[r²SCAN+rVV10] α-PbO2-type (TiO2)_8 cell with 2 Ti → Ce, one quasi-random cell, stress-free, space group Pc (remark: not checked against measurements; the α-PbO2-type cell is partly reconstructed; the α-PbO2-type cell's phonons weren't tested): smallest of the lattice parameters a, b and c = 4.880 angstrom, median of the lattice constants a, b and c = 4.963 angstrom, longest cell parameter = 5.567 angstrom, cell volume per formula unit = 33.69 Å3, maximum deviation of the atoms from their ideal crystallographic positions = 0.45 angstrom
[r²SCAN+rVV10] baddeleyite-type TiO2 with 3 Hf for Ti in 8 formula units, one quasi-random cell, stress-free, space group P1 (remark: not checked against measurements; the baddeleyite-type cell's phonons weren't tested): smallest of the lattice parameters a, b and c = 4.918 angstrom, median of the lattice constants a, b and c = 4.981 angstrom, longest cell parameter = 5.144 angstrom, cell volume per formula unit = 31.07 Å3, maximum deviation of the atoms from their ideal crystallographic positions = 0.14 angstrom